Computed values

When a slab cut parallel to the (10-10) plane of TaN (~8 Å thick) is calculated with DFT-PBE, the D(E) averaged from about 0.2 eV below to about 0.2 eV above EF is 0.375 states/eV per atom.
When TaW2 in Fmmm is calculated with PW91, the D(E) averaged from about 0.2 eV below to about 0.2 eV above EF is 0.450 states/eV per atom and the mean Fermi velocity ⟨vF⟩ is 7.590 10⁵ m/s.
We ran DFT (LDA) on the (100) surface of Sc3CoC4 in Immm (6.8 Å film) and found that its D(E) averaged from about 0.2 eV below to about 0.2 eV above EF is 0.717 states/eV per atom.
When the (001) face of Pt2Mo-type VNi2 in Immm (18.8 Å thick layer) is calculated with DFT-PBE, the D(E) averaged from about 0.2 eV below to about 0.2 eV above EF is 1.089 states/eV per atom.
When the (0001) face of Lu in P6_3/mmc (13.4 Å thick layer) is calculated with DFT-PBEsol, the D(E) averaged from about 0.2 eV below to about 0.2 eV above EF is 2.214 states/eV per atom.
When the (100) surface of CoFe in Cmmm (5.6 Å film) is calculated with DFT-PBEsol, the D(E) averaged from about 0.2 eV below to about 0.2 eV above EF is 1.153 states/eV per atom, the spin polarization near EF is -60.45 % and the largest local spin magnetic moment μ_spin is 2.896 Bohr magnetons.
When the (100) face of GdCuAs2 in P4/nmm (7.9 Å thick layer) is calculated with DFT-r2SCAN (remark: doubtful), the D(E) averaged from about 0.2 eV below to about 0.2 eV above EF is 0.204 states/eV per atom and the spin polarization near EF is 38.54 %.
When the (010) face of ordered Hf0.5Zr0.5Si in Pmc2_1 (10.5 Å thick layer) is calculated with DFT-r2SCAN, the D(E) averaged from about 0.2 eV below to about 0.2 eV above EF is 0.585 states/eV per atom.
When the (110) face of NbC in F-43m (10.2 Å thick layer) is calculated with DFT-r2SCAN, the D(E) averaged from about 0.2 eV below to about 0.2 eV above EF is 0.386 states/eV per atom.
We ran DFT-PBEsol on the (010) face of SnPb2SiCGe3 in Amm2 (8.3 Å thick layer) and found that its D(E) averaged from about 0.2 eV below to about 0.2 eV above EF is 0.319 states/eV per atom.
We ran DFT-PBE on VPdNi in Imm2 and found that its D(E) averaged from about 0.2 eV below to about 0.2 eV above EF is 0.923 states/eV per atom and its mean Fermi velocity ⟨vF⟩ is 3.266 10⁵ m/s.
We ran DFT-PBE on the (001) face of AgFeAs in P4/nmm (18.0 Å thick layer) (remark: doubtful) and found that its D(E) averaged from about 0.2 eV below to about 0.2 eV above EF is 0.472 states/eV per atom.